## beta-Ga<sub>2</sub>O<sub>3</sub> (C2/m), (N<sub>O</sub>–Zn<sub>Ga</sub>) defect complex, charge +2, spin 1, on the Ga site with 4 O at a mean 1.84 Å and the O site with 3 Ga at a mean 1.91 Å, about C1 symmetry, nucleus: Ga with 4 O at 1.78 to 2.05 Å, 2.77 Å from the atom with the most spin
DD-PBE0 on HSE06 geometries results
remark: the ground state is unsure
quadrupole coupling eQVzz/h of ⁶⁹Ga: 71.2 MHz
net spin on the atom (in its Voronoi cell): 0.018 electrons

## wurtzite GaN (P6<sub>3</sub>mc), (Cd<sub>Ga</sub>–Mn<sub>Ga</sub>) defect complex, charge 0, spin 3/2, about Cs symmetry, nucleus: Ga with 4 N at 1.93 to 1.96 Å, 3.21 Å from the atom with the most spin, mean of 2 alike
r2SCAN on HSE06 geometries results
quadrupole coupling eQVzz/h of ⁶⁹Ga: 13.2 MHz
net spin on the atom (in its Voronoi cell): 0.014 electrons